Computed values

Calculations on a surface O atom (bonded to 2 Zr; accepting an H bond from N; 0.4 Å below the adsorbate-free surface's top heavy atom) beside reacted Hf(NEtMe)4 (turned into C12H33HfN4 (with H from the slab, on O and Zr)) on hydroxylated m-ZrO2(-111) at a bridging OH coverage of 4.5 nm⁻² (coverage 0.75 per nm²) with PBEsol ΔSCF on r2SCAN+rVV10 geometries (remark: its lab check passed, but had no case like this; other products may be lower) yield a core-level O 1s binding energy (from the vacuum level of the adsorbate-free surface, calibrated to one measured line) of 533.90 eV and a core-level O 1s binding-energy shift (relative to the substrate's own line) of -0.93 eV.
With r2SCAN ΔSCF on r2SCAN+rVV10 geometries, we obtain for a surface O atom (bonded to 3 Hf; 4.7 Å below the adsorbate-free surface's top heavy atom; one of 3 alike) beside intact adsorbed aniline on fluorinated monoclinic HfO2(-111), with 18.3 F per nm² (coverage 0.76 per nm²) (remark: its lab check passed, but had no case like this; the surface is metastable, as it has a lower form; a bond of the surface opens) a core-level O 1s binding energy (from the vacuum level of the adsorbate-free surface, calibrated to one measured line) of 537.36 eV, a core-level O 1s binding-energy shift (relative to the substrate's own line) of -0.48 eV, an initial-state part of the O 1s shift (relative to the substrate's own line) of -0.37 eV and a final-state (screening) part of the O 1s shift (relative to the substrate's own line) of -0.11 eV.
With PBEsol ΔSCF on r2SCAN+rVV10 geometries, we obtain for a surface O atom (bonded to Si, and to Hf of the adsorbate; 0.8 Å below the adsorbate-free surface's top heavy atom) beside reacted HfCl4 (split into Cl3Hf (on O) and Cl (on Si)) on dehydrated a-SiO2 (strained, exposed Si sites, 1.4 free OH nm⁻²) (coverage 0.69 per nm²) (remark: its lab check passed, but had no case like this; one small patch, and a learned potential made the glass; the surface is metastable, as it has a lower form; other products may be lower) a core-level O 1s binding energy (from the vacuum level of the adsorbate-free surface, calibrated to one measured line) of 537.55 eV and a core-level O 1s binding-energy shift (relative to the substrate's own line) of -0.62 eV.
With PBEsol ΔSCF on r2SCAN+rVV10 geometries, we obtain for an O atom (in ClMoO2; bonded to Mo, and to 2 Cu of the surface) of reacted MoO2Cl2 (split into ClMoO2 (on Cu) and Cl (on Cu)) on clean Cu(100) (coverage 0.99 per nm²) (remark: its lab check passed, but had no case like this; other products may be lower) a core-level O 1s binding energy (from the Fermi level, calibrated to one measured line) of 530.59 eV.
Calculations on the mean line of the regular O atoms inside the amorphous SiO2 on the channel's upper face in a stack of HfO2/SiO2 on Si(001) with r2SCAN ΔSCF on HSE06 geometries (remark: one small model of the interface) yield a core-level O 1s binding energy (from the valence band maximum of Si, calibrated to one measured line) of 532.28 eV.
With LAK ΔSCF on r2SCAN geometries, we obtain for an O atom (bonded to 1 Si at 1.66 Å and 2 Mo at 2.11 to 2.29 Å; 1.7 Å into the amorphous SiO2 from the electrode's outer plane) in a stack of amorphous SiO2 between Mo(110) electrodes with 1.8 more O per nm² (remark: atoms' shifts narrowly missed their lab check; one small model of the interface; the stack has a lower, rebuilt form; the oxide's binding energies are probably too high) a core-level O 1s binding energy (from the Fermi level, calibrated to one measured line) of 530.39 eV.
Calculations on a surface O atom (bonded to 2 Al, and to C of the adsorbate; 0.2 Å above the adsorbate-free surface's top heavy atom) beside intact adsorbed CF3COOH on bare (0001) surface of α-Al2O3 (coverage 0.73 per nm²) with r2SCAN ΔSCF on r2SCAN+rVV10 geometries (remark: its lab check passed, but had no case like this; at best metastable, as a reacted form is lower; a bond of the surface opens) yield a core-level O 1s binding energy (from the vacuum level of the adsorbate-free surface, calibrated to one measured line) of 536.89 eV, a core-level O 1s binding-energy shift (relative to the substrate's own line) of 1.55 eV, an initial-state part of the O 1s shift (relative to the substrate's own line) of 1.45 eV and a final-state (screening) part of the O 1s shift (relative to the substrate's own line) of 0.10 eV.
Calculations on an O atom (in OH; bonded to H, and to Ti of the surface; donating an H bond to O) of reacted MeSO3H (split into CH3O2S (on Ti) and OH (on Ti)) on bare TiN(100) (coverage 0.86 per nm²) with RPBE ΔSCF on r2SCAN+rVV10 geometries (remark: its lab check passed, but had no case like this; other products may be lower) yield a core-level O 1s binding energy (from the Fermi level, calibrated to one measured line) of 530.78 eV.
Calculations on the pristine surface of amorphous InGaZnO4 with HSE06 ΔSCF on r2SCAN+rVV10 geometries (remark: its lab check passed, but had no case like this; one small patch, and a learned potential made the glass) yield a core-level O 1s binding energy (interior line, about 5 Å deep, from the vacuum level, calibrated to one measured line) of 536.05 eV.
With RPBE ΔSCF on r2SCAN+rVV10 geometries, we obtain for an O atom (in C6H5CoO; bonded to C) of the adsorbed product of the step CoCp(CO)2 → Co(C5H5)(CO)* + CO* on clean Ir(111) (coverage 0.98 per nm²) (remark: its lab check passed, but had no case like this; the product may have lower forms) a core-level O 1s binding energy (from the Fermi level, calibrated to one measured line) of 530.92 eV.
Calculations on an O atom (bonded to 3 Ru of the surface) of reacted N2O (split into N2 (on Ru) and O (on Ru)) on Ru(0001), with a quarter layer of O in hcp hollows (2×2) (coverage 0.99 per nm²) with r2SCAN ΔSCF on r2SCAN+rVV10 geometries (remark: other products may be lower) yield a core-level O 1s binding energy (from the Fermi level, calibrated to one measured line) of 529.94 eV.
Calculations on an O atom (in MoO2; bonded to Mo; one of 2 alike) of the adsorbed product of the step MoO2Cl* → MoO2* + Cl* (earlier: MoO2Cl2 dissociates at its bond to Cl) on clean Pt(111) (coverage 0.94 per nm²) with PBEsol ΔSCF on r2SCAN+rVV10 geometries (remark: its lab check passed, but had no case like this; the program warned about the relaxation's electronic state; the product may have lower forms) yield a core-level O 1s binding energy (from the Fermi level, calibrated to one measured line) of 529.24 eV.
With r2SCAN ΔSCF on r2SCAN+rVV10 geometries, we obtain for an O atom (in CO; bonded to C, and to 2 Mo of the surface) of the adsorbed product of the step Ru(dmbd)(CO)3 → Ru(dmbd)(CO)2* + CO* (dmbd = 2,3-dimethylbutadiene) on clean Mo(110) (coverage 0.89 per nm²) (remark: its lab check passed, but had no case like this; the product may have lower forms) a core-level O 1s binding energy (from the Fermi level, calibrated to one measured line) of 531.59 eV.